formula	symmetry	system	theory	theoretical energy gap [eV]	measured
AgI	F-43m	-	rSCAN	1.73	band gap = 2.8 eV (zincblende)
VTl₃Se₄	No. 217	-	rSCAN	1.80	-
A7 antimony	-	(10-10)-plane biaxial strain: -2%	DFT-PBE	0.00	unstrained Sb (amorphous): band gap = 0.1 eV
Al₂SrGe₂	No. 164	with the lattice vectors of SrAl₂Si₂	DFT-PBEsol	0.00	-
MgZnSe2	R-3m	-3.6% uniaxial strain along [0001], other dimensions held	HSE06@PBE	1.10	-
BeZnS2	R3m	+0.5% uniaxial strain along [0001]	HSE06@PBE	3.89	-
NaCl-type cesium iodide	-	-	GW (G0W0 from PBE)	6.23	CsI (CsCl type, Pm-3m): band gap = 6.1 eV (mostly low-temperature values)
L12 Ni₃Ge	-	+0.8% uniaxial deformation along [111]	DFT-PBE	0.00	-
ZrTiN2	P4/mmm	1 + 1 superlattice	DFT-r2SCAN	0.00	-
BiFeV	No. 216	-	rSCAN	0.62	-
pyrite FeS2	Pa-3	at 15 GPa	DFT-PBE	0.33	-
anatase-type tin dioxide	-	-	GW (G0W0 from PBE)	3.16	SnO2 (rutile, P42/mnm): band gap = 3.5 eV